When an O atom (bonded to 2 Ga and 1 Zn; 2.96 Å from the defect) at interstitial H (charge -1; as H on metal; nearest metals Zn at 1.7 Å, Ga at 1.7 Å, Zn at 2.7 Å, Ga at 3.2 Å and Ga at 3.2 Å) in amorphous InGaZnO4 is calculated with LAK on r2SCAN geometries (remark: such values missed their lab check; a learned potential made the glass; usually not the lowest form at this charge), the C_Q(¹⁷O) is 5.64 MHz.
When the etch step (*O)2SiF(OH) + HF(g) + NH3(g) → (*O)2SiF2 + H2O(g) + NH3(g) (HF replacing OH, with NH3 as the proton's relay) on α-quartz SiO2(0001) with 9.7 geminal silanols per nm² (1.44 nm² cell) is calculated with HSE06-D3(BJ)//r2SCAN+rVV10 with a ωB97M-V cluster correction (remark: r2SCAN+rVV10 missed its lab check on barriers; a higher saddle may lie on the way; the saddle covers only a later part of the step; the saddle covers only part of the step; the saddle may be that of another motion), the reverse energy barrier ΔE‡ relative to an intermediate is 0.36 eV.